DFT results

According to r²SCAN+rVV10, the etch step (*O)2SiF2 + H2O(g) → (*O)SiF2(OH) + *OH (H2O breaking the Si-O back bond; once the site has reacted with 1 HF) on a-SiO2 (1.4 free OH nm⁻²) (central Si with r(Si–F) = 1.58, 1.58 Å and r(Si–O) = 1.59, 1.60 Å before reaction, scissile bond 1.60 Å, A_cell = 1.45 nm²) (remark: one patch of a glass that a learned potential made; one site of one small amorphous model; the surface is metastable, as it has a lower form) has a new Si-O bond length in the product of 1.61 Å and a new O-H bond length in the product of 0.96 Å.
According to r²SCAN+rVV10, the etch step (*Si)2(*SiH)SiF + H2O(g) → (*Si)(*SiH)SiF(OH) + *SiH (H2O breaking the Si-Si back bond) on Si(100)(2×1)-H, one H atop each dimer atom (1.18 nm² supercell) has a new Si–O bond length in the product of 1.65 Å and a new Si–H bond length in the product of 1.49 Å.